Formula & Space group & Functional & L* value & a* coordinate in CIELAB color space & Color parameter b* & CIE 1976 a,b chroma \\
\hline
Pt2LaGeSi & P4/nmm & r2SCAN & 73 & 8 & 0.00 & 8 \\
Zn4CuBa & C2/m & r2SCAN & 85 & -3 & 1 & 3 \\
Al3Au2IrTi2Hf & Amm2 & r2SCAN & 77 & 2 & 3 & 3 \\
RhRuMnTi & F-43m & r2SCAN & 80 & 0.00 & 0.00 & 0.00 \\
Sn4Au3Li & P63mc & r2SCAN & 88 & -2 & 1 & 3 \\
SrMg2Pt & Cmcm & r2SCAN & 81 & 2 & 6 & 6 \\
Ir2HfSi2 & P4/nmm & r2SCAN & 73 & 2 & -2 & 2 \\
Sn2NbTi5 & P-4m2 & r2SCAN & 79 & 1 & 3 & 3 \\